At the PW91 level, Ni5Ge3 (C2/c) (at 5 GPa) shows a mean atomic volume of 12.3 A^3/atom.
According to r2SCAN meta-GGA, InAu2Sn (F-43m) (on the lattice of AgAu2Sn) has a density of states N(E) averaged over approximately E$_{F}$ ± 0.2 eV of 0.443 states/eV per atom and a Fermi velocity averaged over the Fermi surface of 11.77 10⁵ m/s.
According to DFT (PBEsol), RuVO$_{4}$ (P2$_{1}$/c) (biaxially strained by -1% in the (001) plane) has a longest Ru–neighbour distance in the first coordination sphere of 1.994 angstrom and a strain perpendicular to the (001) plane of 0.939 %.
According to DFT (PBEsol), ordered Si$_{0.5}$Ge$_{0.5}$ (P6$_{3}$/mmc) has an E$_{f}$ of 0.28 eV/atom.